Calculated properties

[GGA-PBEsol] La-Pt-Zn compound La6PtZn5 [Cmmm] (remark: without LO-TO splitting): highest phonon wavenumber at q = 0 (without LO–TO splitting) = 142 cm-1
[PET-OMAD-S (machine-learned potential)] La6AuAg2 [P-3m1] (remark: without LO-TO splitting): highest phonon wavenumber at q = 0 (without LO–TO splitting) = 101 cm-1
[GGA-PBEsol] SrRuSn3 [I4mm] (remark: without LO-TO splitting): highest phonon wavenumber at q = 0 (without LO–TO splitting) = 237 cm-1
[MACE-MPA-0 (machine-learned potential)] Ru3Co2Ni [P3m1] (remark: without LO-TO splitting): highest phonon wavenumber at q = 0 (without LO–TO splitting) = 251 cm-1
[EAM (force field)] Ti-Al compound Ti2Al3 [P4/m] (remark: without LO-TO splitting): highest phonon wavenumber at q = 0 (without LO–TO splitting) = 405 cm-1
[PET-OMat-S (machine-learned potential)] V-Ir-Cu-Ga compound VIrCuGa [F-43m] (remark: without LO-TO splitting): highest phonon wavenumber at q = 0 (without LO–TO splitting) = 204 cm-1
[PET-OMAD-S (machine-learned potential)] Pb2Sn2HgS5 (lead tin mercury sulfide) [Cm] (remark: without LO-TO splitting): highest phonon wavenumber at q = 0 (without LO–TO splitting) = 306 cm-1
[PET-MAD-S 1.6 (machine-learned potential)] Ti6N5 (titanium nitride) [C2/m] (remark: without LO-TO splitting): highest phonon wavenumber at q = 0 (without LO–TO splitting) = 616 cm-1
[GGA-PBEsol] UMn4P2 (uranium manganese phosphide) [P42/mnm] (remark: without LO-TO splitting): highest phonon wavenumber at q = 0 (without LO–TO splitting) = 441 cm-1
[GGA-PBEsol] Ti2NbC2N [I4mm] (remark: without LO-TO splitting): highest phonon wavenumber at q = 0 (without LO–TO splitting) = 657 cm-1
[PET-OMat-S (machine-learned potential)] La5Sn2Ge (lanthanum tin germanide) [Pbam] (remark: without LO-TO splitting): highest phonon wavenumber at q = 0 (without LO–TO splitting) = 165 cm-1
[GGA-PBEsol] ordered Cd0.25Hg0.75Se0.5Te0.5 [R3m] (remark: without LO-TO splitting): highest phonon wavenumber at q = 0 (without LO–TO splitting) = 168 cm-1